| formula | case | theory | remark | result |
|---|---|---|---|---|
| amorphous ternary oxide containing indium and gallium in a mole ratio of 2 to 1 | In atom (bonded to 6 O; 3.99 Å from the defect) at an O vacancy (charge 0; the missing O was bonded to 1 In and 2 Ga; nearest metals Ga at 2.0 Å, In at 2.1 Å, Ga at 2.3 Å, In at 2.4 Å and In at 3.2 Å) | DFT-r2SCAN | such values missed their lab check, which had only other elements; a learned potential made the glass | quadrupole coupling C_Q of ¹¹⁵In -130 MHz; field-gradient asymmetry η 0.87 |
| HfO₂ (Pbcn, SG 60) | on a (001) polar-phase template at +1% epitaxial strain, each phase in its own minimum-energy orientation | DFT-PBEsol | not checked against measurements | shortest edge of the pseudocubic cell 5.068 Å; middle edge of the pseudocubic cell 5.281 Å; longest edge of the pseudocubic cell 5.571 Å |